Computed values

## W₂RuCu (P4/mmm, No. 123)
WC results
density of states within about 0.2 eV of the Fermi level: 0.611 states/eV per atom
mean Fermi velocity: 4.684 10⁵ m/s

## Au2CuZrTe4 (I-42m)
vdW-DF2 results
theoretical band gap: 0.0 eV

## GeCu₃O₄ (Pc, No. 7)
optPBE-vdW results
magnetic moment: 0.1 μB/atom

## Sn₃SSeTe (C2, No. 5), C2 atomic arrangement with 71% mixed pairs
AM05 results
remark: doubtful: it includes the strain energy of another functional's geometry
energy relative to the Imm2 order: -0.851 meV/atom

## Ni₅Au (P4/mmm, No. 123)
DFT (PBEsol) results
remark: without LO-TO splitting
highest zone-center phonon: 280 cm-1

## Rb₂Ge₃Te₅ (C2/m, No. 12)
PET-MAD-S 1.6 (machine-learned potential) results
remark: without LO-TO splitting
highest zone-center phonon: 205 cm-1

## Cs₂SeI₆ (Fm3̄m, No. 225)
DFT (PBEsol) results
remark: without LO-TO splitting
highest zone-center phonon: 183 cm-1

## ordered Be₂MgSe₀.₅Te₂.₅ (Cm, No. 8), under 2 GPa pressure
PET-MAD-S 1.6 (machine-learned potential) results
volume: 24 Å³/atom

## MnPd₅Bi (P4/mmm, No. 123), parallel magnetic moments
DFT (PBEsol) results
theoretical band gap: 0.0 eV

## CoNi₂Sb₈ (P1̄, No. 2)
HSE06 hybrid DFT results
remark: doubtful: it includes the strain energy of another functional's geometry
formation energy: 0.0 eV/atom

## copper(III) fluoride (CuF₃) (C2/m, No. 12), under +4.5% shear between [010] and [001]
HSE06+D3(BJ) results
magnetic moment: 0.5 μB/atom

## Zn2GaAl (C2/m), +1.2% biaxial strain in the (001) plane
r2SCAN meta-GGA results
volume: 16 Å³/atom

## TlCu3Se2 (C2/m)
DFT (PBEsol) results
volume: 19 Å³/atom

## Rh₅Al₃ (Cmmm, No. 65), +1% biaxial (001) strain at constant perpendicular cell length
SCAN+rVV10 results
density of states within about 0.2 eV of the Fermi level: 0.527 states/eV per atom

## Rh2Pt2Ni3Al7 (P4/mmm)
HISS results
theoretical band gap: 0.0 eV

## Mn3Si (Pm-3n), at 8 GPa
PBEsol+DMFT results
largest lasting moment of a d shell in the paramagnet: 0.647 μB
largest instantaneous moment of a d shell: 2.023 μB
mass enhancement of the quasiparticles: 1.729

## PtHgF₆ (R3̄, No. 148), in the unit cell of NiHgF₆
r2SCAN meta-GGA results
shear modulus (Hill average): 15.24 GPa
Young's modulus (Hill average): 43.12 GPa
elastic constant C11: 118.0 GPa
elastic constant C12: 82.42 GPa
elastic constant C13: 75.43 GPa

## IrCo₆Ag₅ (Cmmm, No. 65)
DFT (PBEsol) results
magnetic moment: 0.9 μB/atom

## BaSnO2 (Pmmn)
DFT-LDA results
remark: doubtful: it includes the strain energy of another functional's geometry
formation energy: -2.1 eV/atom

## magnesium molybdate (MgMoO₄) (C2/c, No. 15)
rVV10 results
density: 4.224 g/cm³
mean distance to the nearest neighbour: 1.856 Å
lattice constant a: 6.376 Å
lattice constant b: 12.20 Å
lattice constant c: 4.885 Å
β of the conventional cell: 130.3 °

## LiHfCoGe (F4̄3m, No. 216), in the unit cell of LiHfIrGe
DFT (PBEsol) results
mean distance to the nearest neighbour: 2.678 Å
mean distance from the Co site to its 8 nearest neighbours: 2.678 Å

## C₆H₂I₄ (P2₁/c, No. 14)
MS-B86bl results
remark: doubtful: it includes the strain energy of another functional's geometry
formation energy: 0.2 eV/atom

## Nb₂Rh₂In (I4/mmm, No. 139)
mBEEF results
density of states within about 0.2 eV of the Fermi level: 0.954 states/eV per atom

## Au₅Ni₄ (C2/m, No. 12)
mBEEF results
remark: doubtful: it includes the strain energy of another functional's geometry
formation energy: 0.1 eV/atom